First-principles data

the gas-phase ion-pair formation e⁻ + CoCl2(NCMe) → CoCl(NCMe)⁺ + Cl⁻ + e⁻, NCMe: acetonitrile by B2GP-PLYP-D3(BJ)//ωB97X-D3(BJ) (remark: not checked against measurements) => thermodynamic threshold (T = 0 K) 7.02 eV
wurtzite AlN doped with 27.1% Sc on the cation sites, (0001) film, +1% epitaxial strain, one Al35Sc13N48 SQS supercell by r2SCAN (remark: not checked against measurements) => a-axis lattice parameter 3.264 Å, lattice parameter c 4.966 Å
parallel bilayer of H-WTe2 on H-MoTe2 sliding from AbA BcB to AbA CaC stacking, stacking listed bottom to top, anions in uppercase, layers strained to a common in-plane lattice constant by LDA (remark: not checked against measurements; the LDA lacks long-range dispersion) => Eb per unit area between layers stacked AbA CaC 13.72 meV/Å²
bare a-InGaZnO4, surface O atom (bonded to Ga and 2 In; 2.9 Å below the adsorbate-free surface's top heavy atom) beside reacted (3-dimethylaminopropyl)dimethylindium (split into C6H15InN (on O) and CH3 (on In)), adsorbed at a surface density of 0.86 × 10¹⁴ per cm² by r²SCAN+rVV10 (remark: one small patch, and a learned potential made the glass; other products may be lower) => O-Ga bond distance 1.85 Å, d_min(O–In) 2.08 Å, longest O–In bond length 2.38 Å
clean Cu(100), ordered monolayer of the phosphonic acid C6H7O3P (R-PO(OH)2 → RPO3H* + ½ H2, R = phenyl), surface density 5.26 molecules per nm², 2 in each cell by optB88-vdW on rev-vdW-DF2 geometries (remark: not checked against measurements; noisy by about 0.05 eV) => work function Φ of the uncoated substrate 4.83 eV
HfSiO4 in I41/amd, Zn on Hf's site, charge -2, atom: O with 1 Si at 1.61 Å, 1 Zn at 2.11 Å and 1 Hf at 2.17 Å, 2.1 Å from the defect by r²SCAN ΔSCF (remark: such values missed their lab check) => EB(O 1s) − EB(O 1s, perfect crystal) -1.20 eV, initial-state contribution to the O 1s core-level shift relative to the perfect crystal -1.16 eV, final-state relaxation contribution to the O 1s BE shift from the perfect-lattice value -0.04 eV
Br atom loss from gaseous NiOBr to form NiO by PBE0-D3(BJ)//ωB97X-D3(BJ) (remark: not checked against measurements) => energy required to break the bond at T = 0 K 3.12 eV
gaseous RuF(CO)2, name: dicarbonylfluororuthenium by ωB97M-V//ωB97X-D3(BJ) (remark: not checked against measurements; unsure, as CCSD(T) disagrees) => EA (adiabatic) 2.37 eV